Computed values

At the DFT-PBE level, Pb2Mn3O8 (C2/m, #12) shows a heat of formation of -1.55 eV atom⁻¹.
According to r2SCAN+D4, AsI3 (P-1) has a heat of formation of -0.18 eV atom⁻¹. Experimentally, AsI3 (R-3) has a formation enthalpy of -13.6 kcal/mol (298 K).
At the DFT-r2SCAN level, TlAsF6 (Fm-3m, #225) shows a heat of formation of -2.29 eV atom⁻¹.
According to DFT-HSE06, TlHgO2Cl (C2/m) has a heat of formation of -0.48 eV atom⁻¹.
At the DFT-r2SCAN level, CaFeVO5 (Pbam, #55) shows a heat of formation of -2.54 eV atom⁻¹.
At the r2SCAN+rVV10 level, Ti2N2IF (P21/m, #11) shows a heat of formation of -1.98 eV atom⁻¹.
At the DFT-r2SCAN level, Hf2TaWNi4 (P4/mmm, #123) shows a heat of formation of -0.20 eV atom⁻¹.
According to r2SCAN+U, MnSeO3·H2O (Ama2, #40) has a heat of formation of -1.32 eV atom⁻¹.